Calculated properties

| Formula | Case | Functional | Remark | ¹¹⁵In C_Q [MHz] |
|---|---|---|---|---|
| amorphous In₂O₃ | In atom (bonded to 5 O at 2.09 to 2.41 Å), defect-free, quenched sample 2 | LAK on r2SCAN geometries | such values missed their lab check, which had only other elements; a learned potential made the glass; the sign means little, as η is near 1 | 156 |